Formula  Symmetry  System  Method  Remark  Result
Ca-Mg-Ni compound Ca<sub>2</sub>MgNi<sub>2</sub>  C2/m  point defect Cu<sub>Mg</sub>, 1 in every 7 substituted  HSEsol  -  density of states within about 0.4 eV of the Fermi energy 0.351 states/eV per atom
TaW<sub>3</sub>Se<sub>6</sub>Te<sub>2</sub>  P3m1  point defect Cl<sub>Se</sub> (site 6 of 6), 1 in every 18 substituted  rVV10  doubtful  density of states within about 0.4 eV of the Fermi energy 0.421 states/eV per atom
Ru3NiAl4  Pmmm  Ag substituting for Ni, 1 in 4  PBEsol  -  density of states within about 0.4 eV of the Fermi energy 0.497 states/eV per atom
trigonal BaSi<sub>2</sub>  P-3m1  -  AM05  -  density of states within about 0.4 eV of the Fermi energy 0.323 states/eV per atom
Mo3Co  Pm-3n  Ni substituting for Co, 1 in 8  MS1  -  density of states within about 0.4 eV of the Fermi energy 0.862 states/eV per atom; spin polarization near E<sub>F</sub> -14.66 %; net spin magnetic moment per cell 12.78 Bohr magnetons; maximum local spin moment 1.477 Bohr magnetons
tantalum sulfide Ta<sub>3</sub>S<sub>4</sub>  P6<sub>3</sub>/m  point defect Cl<sub>S</sub> (6-fold site), 1 in every 16 substituted  r²SCAN  -  density of states within about 0.4 eV of the Fermi energy 0.340 states/eV per atom
Ti2WMoSe8  Imm2  As substituting for Se (site 3 of 4), 1 in 16  rVV10  -  density of states within about 0.4 eV of the Fermi energy 0.365 states/eV per atom
zirconium copper silver silicide ZrCuAgSi<sub>2</sub>  F222  -  PBEsol  doubtful: it relaxed to a cell whose proportions differ from the given one's by over 8%  density of states within about 0.4 eV of the Fermi energy 0.282 states/eV per atom; alloy formation enthalpy from the I4/mmm parent compounds ZrCu<sub>2</sub>Si<sub>2</sub> and ZrAg<sub>2</sub>Si<sub>2</sub> 32.91 meV/atom